clean GaAs(001) with the c(4×4)β reconstruction, reaction SiH4(g) → SiH3* + H* (dissociative adsorption) at the two atoms of one dimer (bare As and bare As), the dimer is the middle one of its block, 1.28 nm² cell by r2SCAN+rVV10 (remark: other bonds change too) -> Si-As bond length of the newly formed bond in the product 2.37 Å, H-As bond length of the newly formed bond in the product 1.56 Å
clean AlAs(110), reaction SiH4(g) → SiH3* + H* (dissociative adsorption; SiH3 goes to the As atom and H to the Al atom) at two bonded surface atoms (bare Al and bare As), 1.36 nm² cell by r2SCAN+rVV10 -> length of the newly formed Si–As bond in the product 2.34 Å, length of the newly formed H–Al bond in the product 1.59 Å